{"compound": "o-hafnium(IV) oxide", "space_group": "Pca2_1", "system": "C_O, charge +3, spin 1/2, on the O site with 4 Hf at a mean 2.18 Å, about C1 symmetry, nucleus: O with 1 C at 1.39 Å and 3 Hf at 2.18 to 2.32 Å, 1.39 Å from the atom with the most spin", "method": "DFT-HSE06", "remark": "the electron may be partly the host's own", "p contribution to the site's PAW-sphere spin magnetisation [electrons]": 0.055}
{"compound": "β-trisilicon tetranitride", "system": "(V_N + P_Si) complex, charge -3, spin 1/2, on the N site with 3 Si at a mean 1.74 Å, about Cs symmetry, nucleus: N with 2 Si at 1.62 to 1.63 Å, 2.51 Å from the atom with the most spin, mean of 2 alike", "method": "DFT-HSE06", "remark": "its atoms moved far from the named sites", "p contribution to the site's PAW-sphere spin magnetisation [electrons]": 0.023}
{"compound": "alpha-quartz silicon(IV) oxide", "system": "(F_O + Al_Si) complex, charge +1, spin 1/2, about C1 symmetry, nucleus: O with 1 Si at 1.63 Å and 1 Al at 1.70 Å, 2.62 Å from the atom with the most spin", "method": "DFT-HSE06", "remark": "HSE06, which gave the structure, may spread the hole too far", "p contribution to the site's PAW-sphere spin magnetisation [electrons]": 0.287}